Calculated properties

optB88-vdW//rev-vdW-DF2 gives the reaction Ru(C2H5)Cp(CO)2* → Ru(C2H5)(CO)2* + (Cp)* on Ru(0001) precovered with 1.9 (Cp) per nm² (periodic surface cell of 1.59 square nanometres) (remark: the same calculation in rev-vdW-DF2 missed its lab check on clean surfaces' barriers; DFT didn't follow the whole path; the clean surface's value is doubtful; it binds differently on the clean surface) an energy of the transition state less that on the clean surface, both relative to the gas of 0.37 eV.
rev-vdW-DF2 gives the reaction H2O2* → 2 OH* on Ir(111) precovered with 7.8 Cl per nm² (1.03 nm² cell) (remark: this method missed its lab check on clean surfaces' barriers; the saddle has no imaginary mode on a rigid slab; the layer rearranges into a higher form than its reference, and a lower one may exist; the search may have missed a lower arrangement of the layer; the saddle is mainly another motion than the bond's breaking) an energy of the transition state less that on the clean surface, both relative to the gas of 0.17 eV.
r²SCAN+rVV10//rev-vdW-DF2 gives the reaction Rh(EtCp)(chd)* → Rh(EtCp)* + chd* on Rh(111) precovered with 7.6 O per nm² (1.57 nm² cell, chd: 1,3-cyclohexadiene) (remark: the same calculation in rev-vdW-DF2 missed its lab check on clean surfaces' barriers; the layer has a lower arrangement that the search missed; counts from the reactant's rearranged layer; the top may be too high, as its layer is in a higher form than the reactant's; the search may have missed a lower arrangement of the layer; DFT didn't follow the whole path; the slab's lower magnetic state isn't used; it binds differently on the clean surface) an energy of the transition state less that on the clean surface, both relative to the gas of -0.92 eV.
RPBE//rev-vdW-DF2 gives (CH₃)₂NNH₂(ads) → CH₃N(CH₂)NH₂(ads) + H(ads) on Mo(110) at an O precoverage of 10.7 nm⁻² (lateral cell area: 1.12 nm²) (remark: the layer has a lower arrangement that the search missed; the barrier may be too high, as the path starts above the reactants' lowest state; the layer rearranges into a higher form than its reference, and a lower one may exist) an energy of the transition state less that on the clean surface, both relative to the gas of 1.35 eV.